First-principles data

According to DFT-r2SCAN, Y₅Mg (space group P4/mmm) (remark: metallic, and in good metals electrons carry most of the heat) has a Pugh's ductility index (B/G) of 1.55, a speed of sound (longitudinal) of 4.28 km s⁻¹, a S-wave velocity V_S of 2.52 km s⁻¹, a mean sound velocity v_m of 2.79 km s⁻¹, a Θ_D of 263 K and a lower limit of lattice thermal conductivity of 0.52 W/m·K.
At the r2SCAN+U level, bismuth nickel manganese oxide (space group C2/c) shows a Pugh's ductility index (B/G) of 1.92, a speed of sound (longitudinal) of 5.11 km s⁻¹, a S-wave velocity V_S of 2.83 km s⁻¹, a mean sound velocity v_m of 3.15 km s⁻¹, a Θ_D of 413 K and a lower limit of lattice thermal conductivity of 1.2 W/m·K.
According to r2SCAN+rVV10, C₁₆H₁₃N₃S (space group P1̄) has a Pugh's ductility index (B/G) of 2.60, a speed of sound (longitudinal) of 3.74 km s⁻¹, a S-wave velocity V_S of 1.89 km s⁻¹, a mean sound velocity v_m of 2.12 km s⁻¹, a Θ_D of 294 K and a lower limit of lattice thermal conductivity of 0.91 W/m·K.
At the r2SCAN+rVV10 level, Cs8Au3Br4 (space group C2/m) shows a Pugh's ductility index (B/G) of 2.45, a speed of sound (longitudinal) of 1.95 km s⁻¹, a S-wave velocity V_S of 1.00 km s⁻¹, a mean sound velocity v_m of 1.12 km s⁻¹, a Θ_D of 91 K and a lower limit of lattice thermal conductivity of 0.16 W/m·K.
According to DFT-r2SCAN, Ag₃Mn₃TiS₈ (space group R3̄m) (remark: metallic, and in good metals electrons carry most of the heat) has a Pugh's ductility index (B/G) of 5.00, a speed of sound (longitudinal) of 4.38 km s⁻¹, a S-wave velocity V_S of 1.74 km s⁻¹, a mean sound velocity v_m of 1.97 km s⁻¹, a Θ_D of 222 K and a lower limit of lattice thermal conductivity of 0.63 W/m·K.
At the DFT-r2SCAN level, SrAuZn₂Sn (space group I4mm) (remark: metallic, and in good metals electrons carry most of the heat) shows a Pugh's ductility index (B/G) of 2.67, a speed of sound (longitudinal) of 3.51 km s⁻¹, a S-wave velocity V_S of 1.76 km s⁻¹, a mean sound velocity v_m of 1.97 km s⁻¹, a Θ_D of 207 K and a lower limit of lattice thermal conductivity of 0.49 W/m·K.
According to r2SCAN+U, Cr₂O(PO₄)₂ (space group Pnma) has a Pugh's ductility index (B/G) of 2.06, a speed of sound (longitudinal) of 6.78 km s⁻¹, a S-wave velocity V_S of 3.68 km s⁻¹, a mean sound velocity v_m of 4.10 km s⁻¹, a Θ_D of 528 K and a lower limit of lattice thermal conductivity of 1.5 W/m·K.
At the DFT-r2SCAN level, YMg₂Ni (space group Cmcm) (remark: metallic, and in good metals electrons carry most of the heat) shows a Pugh's ductility index (B/G) of 2.17, a speed of sound (longitudinal) of 5.00 km s⁻¹, a S-wave velocity V_S of 2.67 km s⁻¹, a mean sound velocity v_m of 2.98 km s⁻¹, a Θ_D of 324 K and a lower limit of lattice thermal conductivity of 0.76 W/m·K.